amorphous In-Ga-O with In:Ga = 3:1, O atom (bonded to 1 In and 2 Ga at 1.93 to 2.04 Å), quenched, defect-free, sample ID 5 by LAK on r2SCAN geometries (remark: such values missed their lab check; a learned potential made the glass) => quadrupole coupling C_Q of ¹⁷O 4.83 MHz
heavily doped ZnTe (F-43m) with 3.12% substitution of Te by Sb ([Sb] = 5.6×10²⁰ cm⁻³), non-SOC calculation, ordered array of charge-neutral dopants, undoped r2SCAN+rVV10 cell parameters by r2SCAN (remark: not checked against measurements) => band velocity relative to the undoped band's (corrected for the array's band folding, at the Fermi surface) 0.99, spectral weight kept by the unfolded band (at the Fermi surface) 75 %, share of the band on Sb (at the Fermi surface) 14 %, share of the band on the replaced atom before doping (at the Fermi surface) 2.6 %